Computed values

[Ca(C5H7O2)(OH)(H2O)3](aq), distorted octahedral, singlet, ligand bound by 2 carbonyl O; ligand, in any protonation state: acetylacetonate | ωB97M-V/SMD//B3LYP-D4 with no outer waters | Ca–O (ligand carbonyl) Wiberg bond order: 0.08 | Wiberg index W_Ca–OH: 0.10 | min. Ca–O(aqua) Wiberg bond order (WBO): 0.05 | highest WBI among the Ca–H2O bonds: 0.06